Ne + S system (two neutral atoms in free space), energetically lowest electronic state obtained by scalar-relativistic r2SCAN => energy separation of the two lowest-lying electronic configurations found at an internuclear distance of 0.15 Å 0.47 eV, energy separation of the two lowest-lying electronic configurations found at an internuclear distance of 0.2 Å 0.01 eV, energy separation of the two lowest-lying electronic configurations found at an internuclear distance of 0.25 Å 0.21 eV, energy separation of the two lowest-lying electronic configurations found at an internuclear distance of 0.3 Å 0.17 eV, energy separation of the two lowest-lying electronic configurations found at an internuclear distance of 0.35 Å 0.17 eV, energy separation of the two lowest-lying electronic configurations found at an internuclear distance of 0.4 Å 0.67 eV
pristine (0001) facet of α-phase Al2O3, surface Al atom (bonded to 3 O, and to Cl of the adsorbate; 0.3 Å above the adsorbate-free surface's top heavy atom) beside intact adsorbed BCl3, surface concentration Γ = 0.73 nm⁻² by PBEsol ΔSCF on r2SCAN+rVV10 geometries (remark: its lab check passed, but had no case like this; at best metastable, as a reacted form is lower; a bond of the surface opens) => aluminum 2p3/2 core-electron binding energy shift (ΔCEBE) from the same level in the substrate 0.35 eV
wurtzite AlN, boron substitutional on aluminum, neutral defects, 1 × 10²⁰ cm⁻³, 300 K, RTA by PBEsol (partly with r2SCAN force constants) + T-matrix and Boltzmann transport (remark: the same calculation in r2SCAN missed its lab check) => upper cutoff frequency for 50% of the cumulative phonon thermal conductivity 4.2 THz, cutoff phonon mean free path for 50% accumulation of κ_lat 390 nm
amorphous InGaZnO4 (cooled at 270 K/ps), O atom (bonded to 2 In and 1 Zn; 3.51 Å from the defect) at interstitial H (charge -1; as a hydroxyl; nearest metals In at 2.7 Å, In at 2.8 Å, Ga at 3.2 Å, In at 3.5 Å and Zn at 3.5 Å) by HSE06 on r2SCAN geometries (remark: such values missed their lab check; a learned potential made the glass; it may ionize in a larger cell; metals trap two of the electrons, and in HSE06 such forms are almost never as stable as charge +1) => ¹⁷O quadrupole coupling C_Q (eQV_zz/h) 5.71 MHz
gaseous GeMe2(CF3), name: dimethyl(trifluoromethyl)germanium by ωB97M-V//ωB97X-D3(BJ) (remark: not checked against measurements) => vertical ionization energy 8.27 eV, adiabatic ionization energy (AIE) 7.21 eV, vertical electron affinity EA_v 1.27 eV, AEA 2.08 eV, E(neutral) − E(anion) at the anion's equilibrium geometry 2.65 eV
cyclo-CH2CH2CH2CH2CH2CH2 adsorbed on Mo(321) by optB88-vdW//rev-vdW-DF2 (remark: the same calculation in rev-vdW-DF2 missed its lab check) => adsorption energy, with more negative values meaning stronger binding -0.77 eV, ΔE_form (ref. CH4(g) and H2(g)) 3.06 eV
an adlayer of Me-amd on Ni(111), 1.32 nm² cell, Me-amd: N,N'-dimethylacetamidinate by r2SCAN+rVV10//rev-vdW-DF2 (remark: not checked against measurements) => E_f/adsorbate (mean) at 0.8 per nm², gas references CH4, NH3 and H2 3.33 eV, E_f/adsorbate (mean) at 1.5 per nm², gas references CH4, NH3 and H2 3.38 eV, E_f/adsorbate (mean) at 2.3 per nm², gas references CH4, NH3 and H2 3.43 eV
vanadium hydride V2H in I41/amd, r2SCAN-optimized geometry by LAK => average carrier speed at the Fermi level 4.14 ×10⁵ m/s
HCl-mediated Si–Ge bond scission in the SiGe model cluster SiH2(GeH3)-GeH3 in water, 3 additional explicit water molecules, 1 M preassociated etchant, direct pathway without adduct formation by r2SCAN-D4/SMD//B3LYP-D4 (remark: this method missed its lab check) => reactant-complex free energy at 25 °C, referenced to the free reactants 33.0 kJ/mol, ΔG(INT) relative to isolated reactants (bond cleaved, new group on central atom, T = 25 °C) 116.7 kJ/mol, Gibbs energy ΔG of the post-reactive complex relative to the reactants at infinite separation (25 °C) 1.8 kJ/mol
hydroxylated monoclinic ZrO2(001) surface (7.5 bridging OH/nm²), surface O atom (bonded to 2 Zr, and to Mo of the adsorbate; 0.2 Å below the adsorbate-free surface's top heavy atom) beside the adsorbed product of the step O-H* + MoO2Cl2 → O-MoO2Cl* + HCl, surface concentration Γ = 0.93 nm⁻² by r2SCAN on r2SCAN+rVV10 geometries (remark: the product may have lower forms) => ground-state q_Bader(O) -1.22 e, Bader charge of O with the core hole (hole charge included) -0.78 e
N2O/H/Si0.5Ge0.5(100)-(2×1) with 1 ML H, i.e. one H per surface dimer atom, adsorbed as the whole molecule, 0.82 per square nanometre by r2SCAN+rVV10 (remark: not checked against measurements; one random arrangement of the alloy; at best metastable, as a reacted form is lower in r2SCAN+rVV10) => Ead (negative values indicate attraction to the surface) -0.19 eV
the reaction Rh(Me-amd)(CO)2* → Rh(CH3NC(CH2)NCH3)(CO)2* + H* on Si-terminated MnP-type RhSi(011) (axes b < a < c), Me-amd: N,N'-dimethylacetamidinate by harmonic transition-state theory on optB88-vdW//rev-vdW-DF2 (remark: the same calculation in rev-vdW-DF2 missed its lab check on barriers) => 200 °C forward rate constant, log10(k/s⁻¹) 0.8, 300 °C forward rate constant, log10(k/s⁻¹) 2.6, 400 °C forward rate constant, log10(k/s⁻¹) 4.0, log10 of the backward rate constant in site⁻¹ s⁻¹ at 300 °C and unit coverages 3.7, log10 of the reactive uptake coefficient per gas-surface collision at T = 300 °C 0.0